Simulation summary

PBE0-D3(BJ)//ωB97X-D3(BJ) predicts that the product complex of the gas-phase ligand exchange PtH2F4 + BH3 → PtH3F3 + BH2F (singlet) (remark: not checked against measurements; strong spin-orbit coupling is left out) has an enthalpy change from the free reactants at 298 K of -253.0 kJ/mol.
ωB97M-V//ωB97X-D3(BJ) predicts that the product complex of the gas-phase ligand exchange Hf(N(CH3)2)4 + Al(CH3)2Cl → Hf(N(CH3)2)3Cl + Al(N(CH3)2)(CH3)2 (singlet) (remark: not checked against measurements) has an enthalpy change from the free reactants at 298 K of -218.3 kJ/mol.
r2SCAN-D4//ωB97X-D3(BJ) predicts that the reactant complex of the gas-phase abstraction Cu(acac)2 + Cl → Cu(CH3C(O)CHC(CH2)O)(acac) + HCl (triplet; acac: acetylacetonate) (remark: not checked against measurements) has an enthalpy change from the free reactants at 298 K of -106.2 kJ/mol.
PW6B95-D3(BJ)//ωB97X-D3(BJ) predicts that the product complex of the gas-phase ligand exchange TaH2(CH3)Cl2 + BH3 → TaH3Cl2 + BH2CH3 (singlet) (remark: not checked against measurements) has an enthalpy change from the free reactants at 298 K of -214.1 kJ/mol.
PBE0-D3(BJ)//ωB97X-D3(BJ) predicts that the reactant complex of the gas-phase silylation Ir(acac)(CO)2 + Si2Cl6 → Ir(SiCl3)(CO)2 + SiCl3OC(CH3)(CHC(CH3)(O)) (singlet; acac: acetylacetonate) (remark: not checked against measurements) has an enthalpy change from the free reactants at 298 K of -22.8 kJ/mol.
PW6B95-D3(BJ)//ωB97X-D3(BJ) predicts that the reactant complex of the gas-phase protolysis AlH(CH3)2 + CH3CH2OH → AlH(CH3CH2O)(CH3) + CH4 (singlet) (remark: not checked against measurements) has an enthalpy change from the free reactants at 298 K of -84.5 kJ/mol.
PBE0-D3(BJ)//ωB97X-D3(BJ) gives the product complex of the gas-phase protolysis Sc(Me-amd)Cp2 + HI → Sc(Me-amd)CpI + CpH (singlet; Me-amd: N,N'-dimethylacetamidinate) (remark: not checked against measurements) an enthalpy change from the free reactants at 298 K of -57.9 kJ/mol.
r2SCAN-D4//ωB97X-D3(BJ) (ωB97X-V for some structures) gives the reactant complex of the gas-phase reaction Ru(cymene) + Si(OH)3(Si(OH)3) → Ru(Si(OH)3)2(cymene) (triplet; second reactant: a molecular model of an oxygen vacancy, which is an Si-Si bond; surface modeled: silica; cymene: p-cymene) (remark: not checked against measurements) an enthalpy change from the free reactants at 298 K of -106.5 kJ/mol.
PBE0-D3(BJ)//ωB97X-D3(BJ) predicts that the reactant complex of the gas-phase protolysis RhCl3 + HN(CH3)2 → Rh(N(CH3)2)Cl2 + HCl (singlet) (remark: not checked against measurements; a ground state's spin is unsure) has an enthalpy change from the free reactants at 298 K of -181.8 kJ/mol.
ωB97M-V//ωB97X-D3(BJ) predicts that the reactant complex of the gas-phase ligand exchange TiH2F2 + AlH3 → TiH3F + AlH2F (singlet) (remark: not checked against measurements) has an enthalpy change from the free reactants at 298 K of -138.7 kJ/mol.
PBE0-D3(BJ)//ωB97X-D3(BJ) predicts that the reactant complex of the gas-phase abstraction Mo((CH3)3CN)2Cl2 + H → Mo(CH3C(CH2)(CH3)N)((CH3)3CN)Cl2 + H2 (doublet) (remark: not checked against measurements) has an enthalpy change from the free reactants at 298 K of -2.5 kJ/mol.
ωB97M-V//ωB97X-D3(BJ) gives the pre-reaction complex of the gas-phase protolysis GaF3 + (CH3)3CNH2 → Ga((CH3)3CNH)F2 + HF (multiplicity = 1) (remark: not checked against measurements) an enthalpy change from the free reactants at 298 K of -180.0 kJ/mol.
PW6B95-D3(BJ)//ωB97X-D3(BJ) gives the pre-reaction complex of the gas-phase protolysis ZrCl4 + (CH3)3CNH2 → Zr((CH3)3CNH)Cl3 + HCl (multiplicity = 1) (remark: not checked against measurements) an enthalpy change from the free reactants at 298 K of -93.4 kJ/mol.
PW6B95-D3(BJ)//ωB97X-D3(BJ) gives an intermediate complex in the ligand exchange WH(O)2Cl + BH3 → WH2(O)2 + BH2Cl in the gas phase (S = 0, new bonds formed and old bonds not yet broken) (remark: not checked against measurements) an enthalpy change from the free reactants at 298 K of -82.4 kJ/mol.
r2SCAN-D4//ωB97X-D3(BJ) gives the reactant complex of the gas-phase addition Mo((CH3)3CN)2Cl2 + NH3 → Mo((CH3)3CNH)((CH3)3CN)(NH2)Cl2 (multiplicity = 1) (remark: not checked against measurements) an enthalpy change from the free reactants at 298 K of -62.8 kJ/mol.
PBE0-D3(BJ)//ωB97X-D3(BJ) predicts that the prereaction complex for the ligand exchange Si(OCH3)4(g) + Zn(C2H5)2(g) → Si(CH2CH3)(OCH3)3(g) + Zn(C2H5)(CH3O)(g) (multiplicity = 1) (remark: not checked against measurements) has an enthalpy change from the free reactants at 298 K of -30.7 kJ/mol.
PW6B95-D3(BJ)//ωB97X-D3(BJ) gives the product complex of the gas-phase protolysis Rh(EtCp)(CO)2 + PH3 → Rh(PH2)(CO)2 + EtCpH (singlet; EtCpH: 1-ethylcyclopentadiene) (remark: not checked against measurements) an enthalpy change from the free reactants at 298 K of 44.2 kJ/mol.
ωB97M-V//ωB97X-D3(BJ) gives the reactant complex of the gas-phase ligand exchange Ti(N(CH3)2)2Cl2 + Al(CH3)3 → Ti(N(CH3)2)(CH3)Cl2 + Al(N(CH3)2)(CH3)2 (singlet) (remark: not checked against measurements) an enthalpy change from the free reactants at 298 K of -71.3 kJ/mol.
PW6B95-D3(BJ)//ωB97X-D3(BJ) predicts that the reactant complex of the gas-phase abstraction Co(EtCp)2 + H → Co(cyclo[C(CHCH3)CHCHCHCH])(EtCp) + H2 (S = 1) (remark: not checked against measurements) has an enthalpy change from the free reactants at 298 K of -94.5 kJ/mol.
PW6B95-D3(BJ)//ωB97X-D3(BJ) gives the precursor complex of the gas-phase proton-transfer ligand exchange Co(acac)2 + (CH3)3CNH2 → Co((CH3)3CNH)(acac) + Hacac (quartet; Hacac: acetylacetone (enol), acac: acetylacetonate) (remark: not checked against measurements) an enthalpy change from the free reactants at 298 K of -55.4 kJ/mol.
ωB97M-V//ωB97X-D3(BJ) predicts that an intermediate of the gas-phase ligand exchange Rh(EtCp)(CO)2 + AlCl3 → RhCl(CO)2 + Al(EtCp)Cl2 (S = 0, new bonds formed and old bonds not yet broken) (remark: not checked against measurements) has an enthalpy change from the free reactants at 298 K of -31.5 kJ/mol.
r2SCAN-D4//ωB97X-D3(BJ) gives the intermediate complex on the reactant side of the transition state for the gas-phase insertion Ta(CH3)3Cl2 + SiF2 → Ta(SiF2CH3)(CH3)2Cl2 (multiplicity = 1) (remark: not checked against measurements) an enthalpy change from the free reactants at 298 K of -19.6 kJ/mol.
PW6B95-D3(BJ)//ωB97X-D3(BJ) gives an intermediate of the gas-phase protolysis WH2Cp2 + PH3 → WH2(PH2)Cp + CpH (singlet, whose only reacting bonds are the old W-C and the new W-P) (remark: not checked against measurements) an enthalpy change from the free reactants at 298 K of 141.6 kJ/mol.
ωB97M-V//ωB97X-D3(BJ) gives the product complex of the gas-phase ligand exchange Ru(acac)2(CO)2 + SiH(CH3)3 → RuH(acac)(CO)2 + Si(CH3)3(OC(CH3)(CHC(CH3)(O))) (singlet; acac: acetylacetonate) (remark: not checked against measurements) an enthalpy change from the free reactants at 298 K of -46.6 kJ/mol.